Calculated properties

Formula	Symmetry	Functional	Remark	E<sub>form</sub> [eV atom⁻¹]
VFePt2	Pmmn	DFT (r2SCAN)	doubtful: it includes the strain energy of another functional's geometry	-0.50
In<sub>2</sub>Au<sub>2</sub>Sn	No. 164	r²SCAN+SOC	-	-0.16
TiCrC	No. 160	MS-B86bl	doubtful: it includes the strain energy of another functional's geometry	-0.26
ZrNbSn<sub>2</sub>Te<sub>8</sub>	No. 6	MACE-MPA-0 (machine-learned potential)	doubtful: it includes the strain energy of another functional's geometry	-0.37
CaScPt2Al	I-4m2	r²SCAN-L	doubtful: it includes the strain energy of another functional's geometry	-1.06
IrCoRhAl<sub>4</sub>	No. 38	SCAN	doubtful: it includes the strain energy of another functional's geometry	-0.91
HgAlBSnO6	R3	TPSS	doubtful: it includes the strain energy of another functional's geometry	-1.74
Hf<sub>3</sub>TaPt<sub>4</sub>Si<sub>4</sub>	No. 6	hybrid DFT (HSE06)	-	-1.15